Simulation summary

r2SCAN+rVV10 run on Ba2Pd3AuBi4 (P-4m2) finished: ρ × λ (worst axis) = 36.8 ×10⁻¹⁶ Ω m²
r2SCAN run on PdCoRe6 (P-6m2, hexagonal) finished: ρ × λ (worst axis) = 13.8 ×10⁻¹⁶ Ω m², charge-current spin polarization P_j = 0.0 %
r2SCAN run on Al2Pd8V (C2/m, monoclinic) finished: ρ × λ (worst axis) = 26.6 ×10⁻¹⁶ Ω m²
r2SCAN+U run on PtNiAgO4 (Imma, orthorhombic) finished: ρ × λ (worst axis) = 141 ×10⁻¹⁶ Ω m², charge-current spin polarization P_j = 100 %
r2SCAN run on Cu4SrAsP2 (P4/mmm, tetragonal) finished: ρ × λ (worst axis) = 19.6 ×10⁻¹⁶ Ω m²
r2SCAN run on AlCu9Sr2 (Cmmm, orthorhombic) finished: ρ × λ (worst axis) = 18.3 ×10⁻¹⁶ Ω m²
r2SCAN run on Sn4Ti6Sc (R-3m, rhombohedral) finished: ρ × λ (worst axis) = 38.9 ×10⁻¹⁶ Ω m², charge-current spin polarization P_j = -26 %
r2SCAN+rVV10 run on La8GeP5 (I-4, tetragonal) finished: ρ × λ (worst axis) = 27.8 ×10⁻¹⁶ Ω m², charge-current spin polarization P_j = -3 %
r2SCAN+rVV10 run on La4GeBiTe2 (P2/m, monoclinic) finished: ρ × λ (worst axis) = 35.2 ×10⁻¹⁶ Ω m²
r2SCAN run on Ni3CoY2P4 (P-4m2, tetragonal) finished: ρ × λ (worst axis) = 37.7 ×10⁻¹⁶ Ω m², charge-current spin polarization P_j = 33 %
r2SCAN run on MnSb3 (Pnma, orthorhombic) finished: ρ × λ (worst axis) = 46.2 ×10⁻¹⁶ Ω m², charge-current spin polarization P_j = 48 %
r2SCAN run on MgZrRh (Pnma) finished: ρ × λ (worst axis) = 24.0 ×10⁻¹⁶ Ω m²
r2SCAN run on Co2Ca3Ge7 (Cmmm, orthorhombic) finished: ρ × λ (worst axis) = 51.0 ×10⁻¹⁶ Ω m²
r2SCAN run on PdMg2Sc3 (Cmmm, orthorhombic) finished: ρ × λ (worst axis) = 27.8 ×10⁻¹⁶ Ω m²
r2SCAN run on ZnNi8Ge2 (C2/m, monoclinic) finished: ρ × λ (worst axis) = 12.1 ×10⁻¹⁶ Ω m²
r2SCAN run on ZnRuNb6 (I4/mmm, tetragonal) finished: ρ × λ (worst axis) = 26.3 ×10⁻¹⁶ Ω m²
r2SCAN+rVV10 run on Bi4Ag3PdBa2 (P-4m2, tetragonal) finished: ρ × λ (worst axis) = 45.3 ×10⁻¹⁶ Ω m²
r2SCAN run on EuCd2 (Imma) finished: ρ × λ (worst axis) = 32.5 ×10⁻¹⁶ Ω m²
r2SCAN run on Pt3Ni2Y (P6/mmm, hexagonal) finished: ρ × λ (worst axis) = 11.7 ×10⁻¹⁶ Ω m²
r2SCAN run on HfCu6Ga6 (Immm) finished: ρ × λ (worst axis) = 17.3 ×10⁻¹⁶ Ω m²
r2SCAN run on AlAuCa (P-62m, hexagonal) finished: ρ × λ (worst axis) = 15.6 ×10⁻¹⁶ Ω m²
r2SCAN+rVV10 run on Sn4AsSe3 (I4/mmm, tetragonal) finished: ρ × λ (worst axis) = 38.5 ×10⁻¹⁶ Ω m²
r2SCAN run on Rh4ScLa2Si3 (P-4m2, tetragonal) finished: ρ × λ (worst axis) = 26.1 ×10⁻¹⁶ Ω m²
r2SCAN run on HT-PtTiGe (Pnma, orthorhombic) finished: ρ × λ (worst axis) = 174 ×10⁻¹⁶ Ω m²